Computed values

Sc2GaN3 (space group #71) by DFT-PBE (remark: without LO-TO splitting) => highest optical phonon frequency at Γ 578 1/cm
PdMn (space group #221), under 10 GPa pressure by DFT-PBEsol (remark: without LO-TO splitting) => highest optical phonon frequency at Γ 236 1/cm